| Compound | Case | Method | Result |
|---|---|---|---|
| the second transition state in the aqueous cleavage of the Ge-O bond of Ge(OH)3-OGe(OH)3 (a cluster model of GeO2) by water | 4 further explicit waters, in pure water, associative path; at this point: H transfer | B3LYP-D4/C-PCM | Ge-O distance (bond to the leaving group) 1.824 Å; magnitude of the imaginary frequency 452 cm-1 |
| first intermediate in the aqueous cleavage of the Ge-O bond of Ge(OH)-OGeOH (a cluster model of GeO) by HF with H₃O⁺ | 3 further explicit waters, etchant at 1 mol/L, its parts already together, associative path; at this point: adduct | B3LYP-D4/C-PCM | Ge-O distance (bond to the leaving group) 1.835 Å |
| TS2 of the H₂O₂-mediated Ge-O bond cleavage in water for the GeO₂ model cluster Ge(OGeH₃)(OH)₂-OGeH₃, with no O-O cleavage in H₂O₂ | 3 further explicit waters, etchant at 1 mol/L, associative path; at this point: H transfer | B3LYP-D4/C-PCM | Ge-O distance (bond to the leaving group) 1.916 Å; magnitude of the imaginary frequency 375 cm-1 |
| third transition state in the aqueous cleavage of the Ge-O bond of Ge(OH)3-OSiH3 (a cluster model of SiGe's oxide) by acid hydrolysis with H3O⁺ | 2 further explicit waters, etchant at 1 mol/L, associative path; at this point: Ge-O breaks and H transfer | B3LYP-D4/C-PCM | Ge-O distance (bond to the leaving group) 2.293 Å; magnitude of the imaginary frequency 403 cm-1 |